* C₅H₁₂N₂S (space group No. 14), at 0.5 GPa: rVV10 hole mass (harmonic mean over directions) 3.041 m_e
* C₁₀H₈N₂S (space group No. 2), at 3 GPa: DFT-LDA hole mass (harmonic mean over directions) 2.777 m_e
* LaCuF₆ (space group No. 166): LDA+U (remark: doubtful) hole mass (harmonic mean over directions) 2.533 m_e
* Si2CN4 (space group Aea2), +0.5% uniaxial strain along [010]: GFN1-xTB (tight binding) (remark: doubtful) hole mass (harmonic mean over directions) 2.682 m_e
* Zn₃Ga₃Si₂TaO₁₄ (space group No. 150): DFT (PBEsol) (remark: doubtful) hole mass (harmonic mean over directions) 6.851 m_e
* r-BN (space group No. 160), +4.5% shear strain between [1-100] and [11-20]: r2SCAN+rVV10 (remark: doubtful) hole mass (harmonic mean over directions) 0.927 m_e
* MgCoAl4O8 (space group F-43m): HLE17 hole mass (harmonic mean over directions) 4.067 m_e, largest spin moment on one atom 2.617 μB
* MgNb₂O₆ (space group No. 162): HSE06 hybrid DFT (remark: doubtful) hole mass (harmonic mean over directions) 1.679 m_e
* γ-Ba₄Ta₂O₉ (space group No. 176), at 4 GPa: DFT (PBEsol) hole mass (harmonic mean over directions) 2.443 m_e
* C₂H₆Br₅SeTa (space group No. 36), -0.8% biaxial strain in the (100) plane: r2SCAN+D3(BJ) hole mass (harmonic mean over directions) 2.189 m_e, energy relative to the unstrained cell 0.197 meV/atom, mean in-plane stress, positive in tension -0.167 GPa
* urea phase IV (CH₄N₂O): TASK hole mass (harmonic mean over directions) 3.142 m_e
* MgS (space group P63mc): DFT-LDA hole mass (harmonic mean over directions) 0.664 m_e
* KBiSeTe (space group No. 160): LAK (remark: doubtful) hole mass (harmonic mean over directions) 1.839 m_e
* C12H12Cl4N2Pd (space group P-1): HSE06+D3(BJ) (remark: doubtful) hole mass (harmonic mean over directions) 1.997 m_e
* ZnWO4 (space group P2/c), +1% biaxial strain in the (010) plane: GAM (remark: doubtful) hole mass (harmonic mean over directions) 2.165 m_e
* C₁₄H₁₂O₈S₄ (space group No. 2), +0.5% uniaxial strain along [001]: r2SCAN+D4 hole mass (harmonic mean over directions) 2.243 m_e
* YGaI₂Cl₂ (space group No. 2): r2SCAN+rVV10 hole mass (harmonic mean over directions) 0.777 m_e
* ZnBi₂O₄ (space group No. 12): r2SCAN meta-GGA hole mass (harmonic mean over directions) 1.148 m_e
* TlICl₆ (space group No. 166): DFT (PBEsol) hole mass (harmonic mean over directions) 2.027 m_e
* C₅FeO₅ (space group No. 15): DFT-LDA (remark: doubtful) hole mass (harmonic mean over directions) 7.537 m_e
* C₄H₃N₃ (space group No. 7): r2SCAN+D3(BJ) (remark: doubtful) hole mass (harmonic mean over directions) 5.724 m_e
* LaLuO3 (space group Pnma), -3.6% biaxial strain in the (100) plane, other dimensions held: r2SCAN meta-GGA hole mass (harmonic mean over directions) 1.190 m_e, energy relative to the unstrained cell 46.40 meV/atom, mean in-plane stress, positive in tension -14.49 GPa
* Cd₃BeS₂Te₂ (space group No. 6), +0.75% biaxial strain in the (001) plane: DFT (PBEsol) hole mass (harmonic mean over directions) 0.224 m_e, energy relative to the unstrained cell 0.686 meV/atom, mean in-plane stress, positive in tension 0.690 GPa
* CsRb₃P₂Br₁₀ (space group No. 25), at 1.5 GPa: r2SCAN meta-GGA hole mass (harmonic mean over directions) 1.499 m_e